DFT results

r2SCAN+rVV10 predicts that a C atom (in C12H34N4Zr; bonded to 3 H and N; C-N 1.46 Å; one of 3 alike) of reacted Zr(NEtMe)4 (turned into C12H34N4Zr (with H2 from the slab, on O)) on (101) face of alpha-cristobalite SiO2 carrying 4.9 hydroxyls per square nanometre as single silanols (adsorbed at an areal density of 0.61/nm²) (remark: other products may be lower) has a length of the C–H bond of 1.10 Å and a Δz above the uppermost heavy atom of the adsorbate-free surface of 1.8 Å.

r2SCAN meta-GGA predicts that an added Ir atom in a-Ta4N5 (geometry-optimized from the largest cavities, site average) (remark: a learned potential made the glass) has a QTAIM charge of Ir at the equilibrium position of -0.54 e, a Bader volume of Ir at its equilibrium site of 19.9 Å³, a magnetic moment of Ir at its equilibrium site of 0.0 μB and a relaxed NN distance around Ir of 2.08 Å.

DFT (PBEsol) predicts that the 8-formula-unit anatase TiO2 cell containing 1 Sc_Ti and 1 F_O (lowest arrangement found, stress-free, space group Cmm2, the ideal anatase cell's axes a ≤ b) (remark: not checked against measurements; includes local shifts around the defects) has an average a-axis polar displacement of titanium atoms of 0.000 Å, a mean polar off-centring of titanium along the b axis of 0.000 Å, an average c-axis polar displacement of titanium atoms of 0.035 Å and a P_ion (formal charges) of 4.4 μC/cm².

ωB97M-V/C-PCM//B3LYP-D4 predicts that Sn–O hydrolysis (cluster: Sn(OH)3-OSn(OH)3, model for: SnO2, reagent and solvent: water) (hydrolysis in pure water, 3 additional explicit water molecules) (remark: this method missed its lab check; the metal has fewer neighbors than in many solids, so may react far more easily than its film; the metal may hold too few waters; ωB97M-V's barriers on metals are below measured ones; forms with a further bridge, which can be much lower, were left out) has a ΔG‡ at 25 °C (maximum rise in G from the reactants or any prior minimum) of 51.6 kJ mol⁻¹ and a log10 of the pseudo-first-order Eyring rate constant per bond in s⁻¹ at 25 °C in pure water of 3.7.

ωB97X-D3(BJ) gives the gas-phase conversion of Al(C2H5)3 to Al(NH2NH)(C2H5)2 via protonolysis by N2H4 with release of C2H6 a length of the newly formed Al–N bond in the first product of 1.84 Å, a MBO of the newly formed Al–N bond in product 1 of 1.38, an Al Hirshfeld charge (first product) of 0.50 e, an interatomic distance R(H-C) of the newly created bond in the second product of 1.10 Å and a H-C Mayer BO (bond formed, product 2) of 0.98.

ωB97M-V//ωB97X-D3(BJ) predicts that the gas-phase dissociative ionization e⁻ + AlMe(SiMe3) → AlMe + SiMe3⁺ + 2 e⁻ (remark: not checked against measurements) has a thermochemical threshold at 0 K of 7.34 eV.

LC-ωPBE-D3(BJ)/SMD//B3LYP-D4 predicts that Si–N bond rupture in the Si(OSiH3)2(OH)-NHSiH3 cluster model of silicon oxynitride on acid hydrolysis by H3O⁺ in aqueous medium (microsolvated by 3 extra waters, 1 mol/L etchant, associative route) (remark: this method missed its lab check) has a Gibbs energy change ΔG for forming the prereaction complex from the separated reactants at 25 °C of 31.5 kJ mol⁻¹, an activation free energy from the separated reactants to the first transition state (Si–O bond formation) at 25 °C of 52.3 kJ mol⁻¹, a free energy ΔG of the reaction intermediate referenced to infinitely separated reactants (adduct, 25 °C) of 30.9 kJ mol⁻¹, a ΔG(separated reactants → TS2) for Si–N bond cleavage with transfer of hydrogen at 25 °C of 47.0 kJ mol⁻¹ and a Gibbs free energy change from the separated reactants to the product complex at 25 °C of -24.2 kJ mol⁻¹.

ωB97M-V//ωB97X-D3(BJ) predicts that gaseous RuOF2⁻ (anion of: difluorooxoruthenium) has a spin multiplicity of the ground state of 2.

r2SCAN+rVV10 gives an epitaxial Ag film lattice-matched in plane to bare W-terminated WC(0001) (2 monolayers) a work function (WF) of 4.32 eV, a d_min(first layer–W_sub) of 2.88 Å, a q_Bader per atom (first layer) of -0.17 e, a magnitude of the Hirshfeld spin moment per top-layer atom of 0.00 μB and a d-band centre of the outermost atomic layer, referenced to the Fermi energy of -4.48 eV.

r2SCAN+rVV10 predicts that a surface Ru atom (bonded to 6 Al and 4 Ru, and to 2 C and Co of the adsorbate; 0.2 Å above the adsorbate-free surface's top heavy atom) beside intact adsorbed dicobalt hexacarbonyl tert-butylacetylene on pristine RuAl (110) facet (adsorbed at an areal density of 1.00/nm²) (remark: at best metastable, as a reacted form is lower) has a shortest Ru-Al bond distance of 2.59 Å, a distance from Ru to its farthest bonded Al neighbor of 2.74 Å, a smallest bonded Ru–Ru distance of 2.91 Å, a maximum Ru–Ru bond length of 3.12 Å, a min. Ru-C bond length (C in adsorbate) of 2.06 Å and a distance from Ru to its farthest bonded C neighbour in the adsorbate of 2.10 Å.

r2SCAN meta-GGA predicts that an O atom (bonded to 2 In and 3 Zn; 3.35 Å from the defect) at an O vacancy (charge +2; the missing O was bonded to 3 In and 2 Zn; nearest metals Zn at 2.2 Å, In at 2.4 Å, In at 2.4 Å, Zn at 2.4 Å and In at 2.6 Å) in In-Zn-O in the amorphous phase (In:Zn at. ratio 1:2) (remark: such values missed their lab check; a learned potential made the glass) has a ¹⁷O quadrupolar coupling constant C_Q of 2.10 MHz and an asymmetry η_Q of the quadrupole coupling tensor of 0.60.

B3LYP-D4/C-PCM with no outer waters gives [Si(C3H2O4)(C3H3O4)(OH)(H2O)2] dissolved in water (octahedral, singlet, ligand bound by 3 carboxyl O, protonated at carboxyl O; ligand, in any protonation state: malonate) a largest harmonic wavenumber of 3831 cm⁻¹.